According to r²SCAN+rVV10, MoTeSe on WSe2 has a binding energy of 17.47 meV/Å², a spacing of 3.524 Å and an interface dipole of 0.06 eV.
At the r²SCAN with HSE06 band edges level, crystalline Mo3TiN4 deposited on amorphous HfSiO4, interfacial oxygen 7 nm⁻² (remark: a learned potential made the glass; doubtful) shows a hole barrier of 2.89 eV.
According to r²SCAN+rVV10 with HSE06 band edges, CeO2(111) contacted by In(101) (remark: this method failed a lab check: a barrier's change between two metals on one substrate) has an electron barrier of 0.76 eV and a hole barrier of 2.71 eV.
At the r²SCAN+rVV10 level, KCl(110) on a GeSe(001) substrate shows a work of separation of 0.18 J/m², a shortest distance across of 2.85 Å and an interface dipole of -0.74 eV.
According to r2SCAN meta-GGA, crystalline Hf3NbN4 deposited on amorphous HfO2, interfacial oxygen 7 nm⁻² (remark: a learned potential made the glass) has a work function of the parted electrode of 5.360 eV.
According to a dielectric-dependent hybrid+SOC, the junction between β-Ga1.5In0.5O3 and β-Al0.25In0.25Ga1.5O3, strained to β-Ga1.5In0.5O3 (−201) has an electron barrier from the first layer into the second of 0.120 eV, a theoretical first layer's gap of 4.421 eV and a theoretical second layer's gap of 4.637 eV.
At the r²SCAN+rVV10 level, the BeTe(110)/AlInP2(112) [zincblende (110)] interface, coincidence cell 4 (remark: this method missed its lab check) shows a valence offset (film less substrate) of 0.30 eV and a conduction offset (film less substrate) of 0.53 eV.
According to r²SCAN+rVV10, R-3m BaTiF6(01-12) on I-42d AgAlTe2(110) has a work of separation of 0.44 J/m², a shortest distance across of 1.79 Å and an interface dipole of -1.24 eV.
According to r2SCAN meta-GGA, amorphous Zr0.6Ta0.4O2.2 in contact with GaN (remark: a learned potential made the glass) has an insulator density of 6.097 g/cm³ and an insulator's optical permittivity of 4.300.
At the r²SCAN+rVV10 with HSE06 band edges level, monolayer MoTe2 on Os(10-10) (remark: this method failed a lab check: a barrier's change between two contacts, against spectra) shows an electron barrier of 0.771 eV and a hole barrier of 0.605 eV.
According to r2SCAN meta-GGA, Ag on InGaAs2(110) has an interface energy of 0.72 J/m².
According to r²SCAN+rVV10 with HSE06 band edges, the InP(110)/CdTe(110) interface has a valence offset (film less substrate) of 0.11 eV and a conduction offset (film less substrate) of 0.20 eV.